According to transition-state theory on rev-vdW-DF2//r2SCAN+rVV10, the reaction RuCp2 → C10H9Ru* + H* (by C-H scission, on the surface's metal atoms; RuCp2 = bis(cyclopentadienyl)ruthenium) on Mo(110) with a (2×1) overlayer of 0.5 ML O in threefold hollow sites (1.12 nm² supercell, gas pressure 10 Pa) (remark: this method missed its lab check on sticking probabilities) has a Arrhenius activation energy of the reaction from the adsorbed state (250 °C) of 0.64 eV, a log10 of the rate constant of the reaction from the adsorbed state in s⁻¹ (250 °C) of 6.3, a log10 of the reverse rate constant in s⁻¹ (250 °C) of 5.5 and a log10 of the reaction probability per collision (250 °C) of -4.6.

According to transition-state theory on rev-vdW-DF2//r2SCAN+rVV10, the reaction N-H* + Si(NCO)4 → N-Si(NCO)3* + HNCO on a-Si3N4 with an areal density of 4.3 per nm² for NH2 and 4.3 per nm² for NH (1.16 nm² supercell, gas pressure 10 Pa) (remark: this method missed its lab check on sticking probabilities; its edge-sharing tetrahedra may be unusually reactive; one patch of a glass that a learned potential made; the slab has a lower form) has a Arrhenius activation energy of the reaction from the adsorbed state (250 °C) of 0.40 eV, a log10 of the rate constant of the reaction from the adsorbed state in s⁻¹ (250 °C) of 7.3, a log10 of the reverse rate constant in s⁻¹ (250 °C) of 3.0 and a log10 of the reaction probability per collision (250 °C) of -5.3.

At the transition-state theory on rev-vdW-DF2//r2SCAN+rVV10 level, the reaction Ta(NtBu)(NMe2)3 → C10H26N4Ta* + H* (by C-H scission; Ta(NtBu)(NMe2)3 = (tert-butylimido)tris(dimethylamido)tantalum) at a full inhibitor layer of butanethiol (bound by BuSH → C4H9S* + ½ H2; 5.7 per nm²) on clean (0001) facet of Ru (1.57 nm² supercell, gas pressure 10 Pa) (remark: not checked against measurements; a surface atom is drawn up, over an unknown barrier; from a constrained structure, not a true saddle; with estimated vibrations) shows a Arrhenius activation energy of the reaction from the adsorbed state (250 °C) of 5.44 eV, a log10 of the rate constant of the reaction from the adsorbed state in s⁻¹ (250 °C) of -43.6 and a log10 of the reaction probability per collision (250 °C) of -58.2.

At the transition-state theory on rev-vdW-DF2//r2SCAN+rVV10 level, the reaction Ru(EtCp)2 → Ru(EtCp)* + EtCp* (Ru(EtCp)2 = bis(ethylcyclopentadienyl)ruthenium) on bare NiSi(010) slab cut from the Pnma cell with b as its shortest edge (1.13 nm² supercell, gas pressure 10 Pa) (remark: this method missed its lab check on sticking probabilities; a higher saddle may lie on the way; crowded by its periodic images; the adsorbed molecule has a nearly broken bond; the slab has a lower form) shows a Arrhenius activation energy of the reaction from the adsorbed state (250 °C) of 0.46 eV and a log10 of the rate constant of the reaction from the adsorbed state in s⁻¹ (250 °C) of 8.9.